According to HSE06-D3(BJ)//r2SCAN+rVV10 with a ωB97M-V cluster correction, the etch step (*Si)2(*SiH)Si• + XeF2(g) → (*Si)2(*SiH)SiF + XeF(g) (the dangling bond taking F from XeF2) on H/Si(100)-(2×1) with H-Si-Si-H dimers (periodic slab with a lateral area of 1.18 nm²) (remark: not checked against measurements; other bonds change too) has a ΣE(isolated products) − ΣE(isolated reactants) of -3.53 eV, a reaction energy ΔE_r (free reactants to adsorbed products, desorption excluded) of -6.75 eV and a desorption energy of the gas-phase product of 3.22 eV.

According to optB88-vdW//rev-vdW-DF2, the reaction N2O* → NO* + N* on Ru(0001) precovered with 3.1 Me-amd per nm² (1.59 nm² cell, Me-amd: N,N'-dimethylacetamidinate) (remark: not checked against measurements; the layer rearranges into a higher form than its reference, and a lower one may exist) has a reaction energy with each species adsorbed separately of -2.24 eV.

According to rev-vdW-DF2//r2SCAN+rVV10, the reaction O-Ga(NMe2)2* + H2O → O-Ga(NMe2)(OH)* + HNMe2 (co-reactant's ligand exchange; following O-H* + Ga(NMe2)3 → O-Ga(NMe2)2* + HNMe2; the grafted Ga is bonded to one O and one OH of the surface) on hydroxylated β-Ga2O3(010) with 5.8 terminal and 5.8 bridging OH/nm² (1.37 nm² slab cell) (remark: not checked against measurements; other bonds change too) has an energy change on going from the separated reactants to the separated products of 0.03 eV and a product desorption energy of 0.73 eV.

At the rev-vdW-DF2//r2SCAN+rVV10 level, the reaction H* + H* → H2(g) (recombinative desorption) at two bonded surface atoms (Ga-H and P-H) on otherwise clean GaAs(110) (1.35 nm² cell) (remark: not checked against measurements) shows an energy of reaction to the separated products of 0.35 eV, an energy of reaction to the adsorbed products (desorption not included) of 0.30 eV and a product desorption energy of 0.05 eV.

According to optB88-vdW//rev-vdW-DF2, the reaction Al(dmap)Cl* → Al(dmap)* + Cl* on Al/Cu-terminated θ-CuAl2(101) (dmap: 1-dimethylamino-2-propoxide) (remark: this method puts whole depositions too far uphill) has a reaction energy with each species adsorbed separately of 0.34 eV.

According to RPBE//rev-vdW-DF2, the reaction of adsorbed cyclo[CCH2CH2CHCHCHCH2CH] with adsorbed O to adsorbed cyclo[CCH2CH2CCHCH2CHCH] and OH on Ir(100) (remark: not checked against measurements) has a reaction energy with each species adsorbed separately of -0.15 eV.

At the rev-vdW-DF2 level, the elementary step Al(CH3)2Cl2(ads) + ZrCl3(ads) → Zr(CH3)Cl3(ads) + Al(CH3)Cl2(ads) on Al-terminated D0_23 ZrAl3(110) (remark: this method puts whole depositions too far uphill) shows a reaction energy with each species adsorbed separately of -0.93 eV.

At the optB88-vdW//rev-vdW-DF2 level, the reaction TaF* → Ta* + F* on Si-terminated TaSi2(10-12) precovered with 2.6 SiCl per nm² (1.53 nm² cell) (remark: this method puts whole depositions too far uphill) shows a reaction energy with each species adsorbed separately of 1.39 eV.

At the optB88-vdW//rev-vdW-DF2 level, the elementary step CH3CHCHC(CH3)O* → CH3CCHC(CH3)O* + H* at the Al/Ru-terminated (110) surface of RuAl (remark: not checked against measurements) shows a reaction energy with each species adsorbed separately of 0.09 eV.

According to optB88-vdW//rev-vdW-DF2, the elementary step *SiCH2CHCH2 → *CH2CHCH2 + *Si on the Co/Si-terminated (110) facet of CoSi2 (remark: not checked against measurements) has a reaction energy with each species adsorbed separately of 0.10 eV.

At the rev-vdW-DF2//r2SCAN+rVV10 level, the etch step (*N)SiF3 + HF(g) + H2O(g) → *NH + H2O(g) + SiF4(g) (HF breaking the last Si-N back bond, with H2O as the proton's relay; once the site has reacted with 2 HF) on a-Si3N4 surface at coverages of 4.3 nm⁻² for NH2 and 4.3 nm⁻² for NH (at the Si atom initially coordinated to three F at 1.58, 1.58 and 1.58 Å and one N at 1.67 Å, breaking the 1.67 Å bond, 1.16 nm² supercell) (remark: not checked against measurements; its edge-sharing tetrahedra may be unusually reactive; one patch of a glass that a learned potential made; one site of one small amorphous model; the surface is metastable, as it has a lower form) shows a ΣE(isolated products) − ΣE(isolated reactants) of -0.11 eV, a reaction energy ΔE_r (free reactants to adsorbed products, desorption excluded) of -0.87 eV and an energy change on desorption of both gaseous product molecules of 0.76 eV.

At the rev-vdW-DF2 level, the reaction Cu(CH3C(O)CHC(CH2)O)(acac)* → Cu(acac)* + CH3C(O)CHC(CH2)O* on Al/Cu-terminated η2-CuAl(001) (axes b < c < a) (acac: acetylacetonate) (remark: this method puts whole depositions too far uphill) shows a reaction energy with each species adsorbed separately of -0.79 eV.

At the optB88-vdW//rev-vdW-DF2 level, the reaction [CH3][N]1[SiH]2[N]([CH3])[C]12[CH3]* → cyclo[C(CH3)N(CH3)SiHN(CH3)]* on Co(0001) (remark: not checked against measurements) shows a reaction energy with each species adsorbed separately of 0.25 eV.

According to RPBE//rev-vdW-DF2, dissociation of adsorbed AlClF into AlF* and Cl* on Al-terminated NiAl(100) (remark: this method puts whole depositions too far uphill) has a reaction energy with each species adsorbed separately of -0.47 eV.

At the r2SCAN+rVV10 level, the reaction Si-N + H2 → Si-H + H-N of one molecule with one Si-N bond in amorphous phase of Si4O5N2 (minimum encountered when sampling such bonds) (remark: this method missed its lab check on reaction energies; a learned potential made the glass) shows a reaction energy ΔE referenced to the isolated molecule and the bare glass, negative if favorable of -1.49 eV.

At the rev-vdW-DF2 level, the reaction O2* → 2 O* on Rh(211) precovered with 7.5 O per nm² (1.07 nm² cell) (remark: not checked against measurements; an adsorbed state may be short-lived) shows a reaction energy with each species adsorbed separately of -1.35 eV.

At the r2SCAN+rVV10//rev-vdW-DF2 level, SiH2F(ads) → SiHF(ads) + H(ads) on NiSi(010) (Ni/Si termination, b < a < c) (remark: not checked against measurements; a bond is so stretched that an adsorbate may be little more than its pieces) shows a reaction energy with each species adsorbed separately of -0.65 eV.

According to r2SCAN+rVV10//rev-vdW-DF2, N2H4* + F* → NH2NH* + HF* on Pt(111) (remark: not checked against measurements) has a reaction energy with each species adsorbed separately of -0.56 eV.

According to r2SCAN on r2SCAN+rVV10 geometries, the reaction Zn-O + HCl → Zn-Cl + H-O of one molecule with one Zn-O bond in amorphous phase of ZnSnO3 (minimum encountered when sampling such bonds) (remark: the same calculation in r2SCAN+rVV10 missed its lab check on reaction energies; a learned potential made the glass; the search is unsure in glasses with a metal; includes a lasting rearrangement of the glass) has a reaction energy ΔE referenced to the isolated molecule and the bare glass, negative if favorable of -0.23 eV.

According to r2SCAN+rVV10//rev-vdW-DF2, the elementary step HfH(NH2)Cl* → Hf(NH2)Cl* + H* at the Hf/N-terminated (100) surface of HfN (remark: this method puts whole depositions too far uphill) has a reaction energy with each species adsorbed separately of 0.30 eV.

At the RPBE//rev-vdW-DF2 level, SiClI* → SiI* + Cl* on the Si/Ti-terminated C54-TiSi2(131) surface (lattice parameters a < b < c) (remark: not checked against measurements) shows a reaction energy with each species adsorbed separately of -0.60 eV.

According to PBE0-D3(BJ) on r2SCAN+rVV10 geometries, the reaction B-C + CH3OH → B-OCH3 + H-C of one molecule with one B-C bond in amorphous SiBCN with 8% H (modelled as Si28B24N54C8H10) (at one 1.42 Å bond picked for a low product, with the attacked B bonded to 1 N and 1 C, and the leaving C to 1 B and 2 Si at angles of 117° and 125° to the bond) (remark: the same calculation in r2SCAN+rVV10 missed its lab check on reaction energies; the glass is a bond-switching model; this glass's gap and easiest reactions may be those of defects; the molecule splits at another bond first; the attacked bond doesn't fully break) has a reaction energy ΔE referenced to the isolated molecule and the bare glass, negative if favorable of -2.25 eV.

According to RPBE//r2SCAN+rVV10, the etch step *TiF2 + *O + HF(g) + H2O(g) → *TiF2-F + *O-H + H2O(g) (HF splitting its H-F bond over TiF2 and O, with H2O as the proton's relay) on rutile TiO2(110) after surface fluorination to a terminal F coverage of 5.2/nm² and a bridging F coverage of 5.2/nm² (starting coordination of one Ti at the site: 4 O at 1.86, 1.90, 1.90, 2.02 Å + 2 F at 1.97, 1.97 Å, A_cell = 1.15 nm²) (remark: not checked against measurements; sensitive to the slab's thickness; the product is barely a minimum; the surface is metastable, as it has a lower form) has an energy of the adsorbed products relative to the separated reactants, before desorption of 0.98 eV.

According to r2SCAN+rVV10, the etch step (*O)2SiF2 + HCl(g) + NH3(g) → (*O)SiClF2 + *OH + NH3(g) (HCl breaking the Si-O back bond, with NH3 as the proton's relay; once the site has reacted with 1 HF) on single-silanol-terminated (101) surface of α-cristobalite SiO2 with a hydroxyl density of 4.9 nm⁻² (periodic slab with a lateral area of 1.63 nm²) (remark: not checked against measurements) has a ΣE(isolated products) − ΣE(isolated reactants) of 0.16 eV, a ΔE on going from isolated reactants to isolated products at the preferred site among those tested of 0.01 eV and a reaction energy ΔE_r (free reactants to adsorbed products, desorption excluded) of -0.60 eV.

According to r2SCAN+rVV10, the reaction Si-O + CH3OH → Si-OCH3 + H-O of one molecule with one Si-O bond in H-containing amorphous SiOCN (11 at.% H, simulated as Si40O40N18C10H14) (average of 3 typical bonds) (remark: this method missed its lab check on reaction energies; the glass is a bond-switching model; at some sites the attacked bond doesn't fully break) has a reaction energy ΔE referenced to the isolated molecule and the bare glass, negative if favorable of 1.42 eV.

According to optB88-vdW//rev-vdW-DF2, H2O(ads) → OH(ads) + H(ads) on Mo(321) at a N(CH3)2 precoverage of 3.6 nm⁻² (simulation cell of 1.11 nm² in the surface plane) (remark: not checked against measurements) has a reaction energy with each species adsorbed separately of -1.83 eV.

At the rev-vdW-DF2//r2SCAN+rVV10 level, the etch step SF4(g) → 2 F (each on 1 Al) + SF2 (on 1 N), with the surface's Al-N formed, and Al-N parted (SF4 breaking its S-F bond) on clean (10-10) facet of AlN (periodic slab with a lateral area of 0.93 nm²) (remark: not checked against measurements; crowded by its periodic images) shows a product energy minus the sum of the isolated reactant energies of -5.58 eV.

At the RPBE//rev-vdW-DF2 level, the reaction TaCp(CO)4* + H* → Ta(CO)4* + CpH* on N-terminated ε-TaN(10-11) (remark: this method puts whole depositions too far uphill) shows a reaction energy with each species adsorbed separately of -1.18 eV.

At the r2SCAN+rVV10 level, the reaction Si-O + H2 → Si-H + H-O of one molecule with one Si-O bond in amorphous Zn2SiO4 (lowest found in a search over such bonds) (remark: this method missed its lab check on reaction energies; a learned potential made the glass; the search is unsure in glasses with a metal; reducing the cations instead may be far more favourable) shows a reaction energy ΔE referenced to the isolated molecule and the bare glass, negative if favorable of 0.22 eV.

At the r2SCAN+rVV10 level, the reaction Si-H + H2 → Si-H + H2 of one molecule with one Si-H bond in silicon-rich hydrogenated amorphous silicon nitride (SiN:H) with 13% H (modelled as Si52N56H16) (mean over 3 typical bonds) (remark: this method missed its lab check on reaction energies; the glass is a bond-switching model; an exchange, so it measures only a rearrangement of the glass) shows an E_products − E_reactants (free molecule and empty glass as reactants, byproduct removed to the gas phase) of 0.00 eV.

At the PBE0-D3(BJ) on r2SCAN+rVV10 geometries level, the reaction Ge-Se + H2 → Ge-H + H-Se of one molecule with one Ge-Se bond in amorphous phase of GeSe (a 2.4 Å bond chosen as representative, in a 96° Ge–Se–Ge bridge, with 2 Se and 2 Ge on the attacked Ge and 2 Ge on the leaving Se) (remark: the same calculation in r2SCAN+rVV10 missed its lab check on reaction energies; a learned potential made the glass) shows a reaction energy ΔE referenced to the isolated molecule and the bare glass, negative if favorable of 1.14 eV.

According to rev-vdW-DF2//r2SCAN+rVV10, the ligand transfer F* + AlCl(CH3)2 → Cl* + AlF(CH3)2, which hands Cl to a top Sc atom (originally bonded to 5 F; already with 2 Cl in place of as many F) on 5-fold site on the ScF3(100) surface (lateral cell area of 1.62 nm²) (remark: not checked against measurements; other bonds change too) has an energy change of reaction, separated reactants to products after desorption of -0.24 eV, an energy of the adsorbed products relative to the separated reactants, before desorption of -1.25 eV and an E_des of the gaseous product of 1.01 eV.